Simulation summary

We ran r²SCAN on Mg on Si's site next to interstitial C in 4H-SiC [P63mc] (4H polytype, charge 0, C1 symmetry, atom: the defect's C, with 1 C, 2 Si and 1 Mg as neighbours) (remark: the structure may be metastable in r2SCAN) and found that its on-site force constant (stiffest axis, with all other atoms held) is 83.7 eV/Å², its on-site force constant (middle axis, with all other atoms held) is 19.3 eV/Å² and its on-site force constant (softest axis, with all other atoms held) is 7.89 eV/Å². We ran rev-vdW-DF2 on a 6-atom Mo cluster on bare GaN(10-10) (unreacted with the surface) (remark: the same calculation in r2SCAN+rVV10 missed its lab check; a larger cell may hold a lower, longer shape; the flat form isn't level) and found that its energy of the heaped or upright form less the flat-lying form is 0.39 eV. When an O atom (bonded to 2 Ga and 1 Zn; 3.01 Å from the defect) at an O vacancy (charge 0; the missing O was bonded to 2 Ga and 1 Zn; nearest metals Ga at 1.6 Å, Ga at 1.6 Å, Zn at 2.0 Å, Zn at 3.8 Å and In at 3.8 Å) in amorphous form of InGaZnO4 is calculated with r²SCAN (remark: not checked against measurements; a learned potential made the glass; with the core hole its sign may differ), the initial-state O 1s binding-energy shift (relative to its element's mean in the defect-free film) is -0.13 eV and the initial-state O 1s binding-energy shift (relative to the same atom without the defect) is -0.17 eV. We ran r²SCAN molecular dynamics on one impact of a neutral 15 eV Ar atom on clean (100) surface of silicon with buckled dimers in a p(2×2) arrangement (incident along the normal, aimed at a point 0.1 Å from the highest Si atom, on a line that passes 0.10 Å from Si at the top and 1.82 Å from Si 1.4 Å below the top, slab at 0 K, depths below the host's highest atom, negative above it) (remark: one trajectory, not a mean) and found that its kinetic energy of the projectile (at 1.3 fs) is 14.99 eV, its kinetic energy of the projectile (at 8.9 fs) is 14.83 eV, its kinetic energy of the projectile (at 16.7 fs) is 13.98 eV, its kinetic energy of the projectile (at 24.9 fs) is 11.49 eV, its kinetic energy of the projectile (at 32.5 fs) is 5.50 eV and its kinetic energy of the projectile (at 36.9 fs) is 2.50 eV. We ran rev-vdW-DF2 on CH2CCHCCH(ads) on IrAl(110) with Al/Ir termination and found that its shortest bond from adsorbate C to surface Ir is 2.06 Å, its shortest bond from adsorbate C to surface Al is 2.02 Å, its longest C-H bond length within the adsorbate is 1.10 Å and its longest C-C bond length within the adsorbate is 1.47 Å. We ran r²SCAN+rVV10 on a C atom (in C2H6N; bonded to 3 H and N; one of 2 alike) of reacted HfCp(NMe2)3 (split into C9H17HfN2 (on Mo and O) and C2H6N (on Mo)) on Mo(110), with half a layer of O in threefold hollows (2×1) (coverage 0.89 per nm²) (remark: other products may be lower) and found that its shortest bond length C-H is 1.09 Å, its longest bond length C-H is 1.10 Å, its bond length C-N is 1.47 Å and its height above the adsorbate-free surface's top heavy atom is 1.7 Å. We ran r²SCAN on the N_O-v_O associate in cubic In2O3 (charge +1, C1 symmetry, local vibrational mode: the only one) (remark: its lab check passed, but had no case like this) and found that its harmonic wavenumber is 678 cm-1 and its harmonic wavenumber (¹⁵N in place of ¹⁴N at the defect's N) is 660 cm-1. We ran r²SCAN+rVV10 on the reaction RuO4 → RuO3* + O* at a full inhibitor layer of pivalic acid (bound by tBuCOOH → C5H9O2* + ½ H2; 3.8 per nm²) on clean ruthenium (0001) surface (1.57 nm² cell) (remark: not checked against measurements; from a constrained structure, not a true saddle; the inhibitors move aside, over an unknown barrier) and found that its transition-state energy (relative to the separated reactants) is -4.75 eV, its activation barrier (from the adsorbed state) is 0.04 eV and its shift of the transition-state energy by the inhibitor (inhibited less uninhibited surface, each at its best site) is 0.51 eV.